Simulation summary

Crystal, Space group, Method, Mixing enthalpy with respect to P2/c HfTiO4 and P2/c HfGeO4 [meV per atom]
Hf2TiGeO8, P2, PBE+U, -3.755